Computed values

With RPBE on rescaled r2SCAN geometries, we obtain for a neutral Mo vacancy (V_Mo) in molybdenum disilicide (No. 139) (referenced to elemental Mo) (remark: not checked against measurements; vacancy energies converge slowly with the cell's size in this crystal) a defect formation enthalpy ΔH_f of 3.62 eV.
Calculations on a neutral Si vacancy (V_Si) in cobalt disilicide (No. 225) (referenced to elemental Si) with PBEsol on rescaled r2SCAN geometries (remark: not checked against measurements) yield a defect formation enthalpy ΔH_f of 2.59 eV.
With r2SCAN+rVV10 on rescaled r2SCAN geometries, we obtain for a neutral Co vacancy (V_Co) in CoTi (No. 221) (referenced to elemental Co) (remark: not checked against measurements; run without spin, though r2SCAN and PBEsol would make the crystal ferromagnetic) a defect formation enthalpy ΔH_f of 0.88 eV.